1. BrGaS [Pmmn]: PBE+D3(BJ)+SOC calculated energy gap 1.46 eV
2. CuLiO2 [C2/m]: WC (remark: doubtful: the gap is so narrow that the bands may be crossed or inverted) calculated energy gap 0.13 eV